First-principles data

trigonal Sn3TiS6Te2 [P3m1, #156], [11-20] axis strained uniaxially by -1.5% / vdW-DF-cx / DOS within ~0.4 eV of EF 0.308 states/eV per atom
W3SnSe4Te4 [Pmm2], on the lattice of W3VSe4Te4 / HSEsol / DOS within ~0.4 eV of EF 0.310 states/eV per atom
orthorhombic SnZr4Ge [Imma, #74] / r2SCAN+D3(BJ)-ATM+SOC / DOS within ~0.4 eV of EF 0.723 states/eV per atom / mixing energy relative to Zr2Ge and Zr2Sn in the P4/nmm structure 27.95 meV/atom
orthorhombic Sn2V2ZrHf [Cmcm, #63] / HSE06 / DOS within ~0.4 eV of EF 0.451 states/eV per atom / GH 40.31 GPa / VRH-averaged elastic modulus E 110.2 GPa / maximum zone-centre phonon frequency ω_max of the modelled cell 288.2 cm-1 / Hill-averaged Poisson ratio 0.367 / polycrystalline P-wave velocity 4.668 km/s
tetragonal V2B [I4/mcm, #140] / LDA / DOS within ~0.4 eV of EF 0.583 states/eV per atom
rhombohedral Fe3CrZr2 [R-3m, #166] / LDA (remark: not the ground state) / DOS within ~0.4 eV of EF 1.398 states/eV per atom / spin polarisation in the vicinity of the Fermi level -5.08 % / maximum atom-resolved spin moment 1.331 μB
monoclinic Sr3CaBa2F6 [C2/m, #12] / optPBE-vdW / DOS within ~0.4 eV of EF 0.446 states/eV per atom / mixing energy relative to BaSrF2 and CaSrF2 in the R-3m structure 4.329 meV/atom
rock-salt VC [Fm-3m] / HSE06 / DOS within ~0.4 eV of EF 0.407 states/eV per atom / maximum zone-centre phonon frequency ω_max of the modelled cell 667.9 cm-1
orthorhombic Cu2SrO3 [Pmmn, #59] / r2SCAN / DOS within ~0.4 eV of EF 0.295 states/eV per atom
tetragonal Mg2Ni3W [P4/mmm, #123] / PBEsol / DOS within ~0.4 eV of EF 0.567 states/eV per atom / maximum zone-centre phonon frequency ω_max of the modelled cell 390.9 cm-1
monoclinic Rh2YLa [Pm, #6] / r2SCAN / DOS within ~0.4 eV of EF 0.442 states/eV per atom / maximum zone-centre phonon frequency ω_max of the modelled cell 155.4 cm-1 / mixing energy relative to LaRh and YRh in the Cmcm structure 11.82 meV/atom
orthorhombic Co6GaTi2Sc3 [Immm, #71] / rev-vdW-DF2 / DOS within ~0.4 eV of EF 0.654 states/eV per atom / spin polarisation in the vicinity of the Fermi level 19.76 % / maximum atom-resolved spin moment 0.506 μB
rock-salt VN [Fm-3m] / LDA / DOS within ~0.4 eV of EF 0.799 states/eV per atom / maximum zone-centre phonon frequency ω_max of the modelled cell 550.8 cm-1
SrPdSiGe2 [Fmm2] / vdW-DF3-opt1 / DOS within ~0.4 eV of EF 0.345 states/eV per atom
monoclinic GaAl2Cr6C3 [C2/m, #12] / HSE06 / DOS within ~0.4 eV of EF 0.228 states/eV per atom / spin polarisation in the vicinity of the Fermi level 18.47 % / maximum atom-resolved spin moment 2.779 μB
tetragonal AlCoSi [P4/nmm, #129] / PBEsol+SOC / DOS within ~0.4 eV of EF 0.519 states/eV per atom